NbCrMo (Imma) | optB88-vdW (remark: doubtful: it includes the strain energy of another functional's geometry) | mixing enthalpy with respect to Fd-3m NbCr2 and Fd-3m NbMo2: 24.99 meV per atom